DFT results

## rhombohedral chromium germanide Cr₇Ge in R3̄m, close pair
MACE-MPA-0 (machine-learned potential) results
pair binding energy (negative = bound): 0.305 eV

## monoclinic Co-Pt compound CoPt₄ in C2/m, Ag(Pt) defect, 1 in 24
r2SCAN results
energy of substitution: 0.44 eV

## triclinic MnAg₃P₂O₈ in P1̄, neutral V(O) defect (site 4 of 4), 42-atom cell
DD-r²SCANH results
calculated maximum bandgap in the neighbourhood of the Fermi energy: 2.522 eV
calculated E_gap (HOMO-LUMO): 2.522 eV
total spin magnetic moment of the cell: 12 Bohr magnetons
largest local spin magnetic moment μ_spin: 3.580 Bohr magnetons

## hexagonal Ba-In compound Ba₃In₅ in P6₃/mmc, neutral V(In) defect (10-fold site), 32-atom cell, Ba-rich
MACE-MPA-0 (machine-learned potential) results
formation energy: 0.54 eV

## tetragonal yttrium manganese germanide YMn₂Ge₂ in I4/mmm
PBEsol+DMFT results
largest long-lived d-shell local moment in the paramagnetic state: 2.195 Bohr magnetons
largest equal-time local magnetic moment of any d shell: 2.776 Bohr magnetons

## tetragonal Co-Pt compound Co₂Pt₃ in I4/mmm, Mn(Co) defect, 1 in 10
HSE06 results
density of states N(E) averaged over approximately E_F ± 0.4 eV: 0.317 states/eV per atom
DOS spin polarization near E_F: -25.63 %
total spin magnetic moment of the cell: 28.8 Bohr magnetons
largest local spin magnetic moment μ_spin: 4.184 Bohr magnetons

## tetragonal lanthanum tin antimonide La₄SnSb₂ in I4̄2d, In(Sn) defect, 1 in 4
TASK results
density of states N(E) averaged over approximately E_F ± 0.4 eV: 0.798 states/eV per atom

## hexagonal Mg-Rh compound Mg₂Rh(101̄0) in P6̄2m, 12.9 Å film
PBEsol results
γ_surf: 1.25 J/m2

## rock-salt MgO, Ga(Mg) defect, 1 in 16
mBJ results
total spin magnetic moment of the cell: 1 Bohr magnetons
largest local spin magnetic moment μ_spin: 0.470 Bohr magnetons

## silver aluminum fluoride Ag₂AlF₅, (010) surface slab, about 14 Å thick (on the ordered crystal's own axes)
HSE06 results
conduction band minimum below the vacuum level: 5.28 eV

## PtCoO2 in R-3m, Te substituting for Pt, 1 in 7
PBEsol results
density of states N(E) averaged over approximately E_F ± 0.4 eV: 0.385 states/eV per atom

## monoclinic CdPbOCl₂(010) in P2₁/c, 12.0 Å film
BEEF-vdW results
ionization potential: 7.35 eV

## monoclinic Ba-Ir-Cu compound BaIrCu(100) in C2/m, 10.6 Å film
HSE06 results
density of states N(E) averaged over approximately E_F ± 0.2 eV: 0.345 states/eV per atom

## tetragonal tantalum boride TaB₂(110) in I4₁/amd, 11.2 Å film
HSE06 results
calculated VBM–CBM gap: 0.00 eV
measured: bulk TaB2 (P6/mmm): band gap 0 eV (metallic, no gap)

## tetragonal titanium tantalum germanide TiTaGe(001) in I4/mmm, 7.1 Å film
HSE06 results
calculated VBM–CBM gap: 0.00 eV

## cubic Co-Pt-Al compound Co₃PtAl₄ in Im3̄m
PET-OMat-S (machine-learned potential) results
ΔH_f: -0.65 eV/atom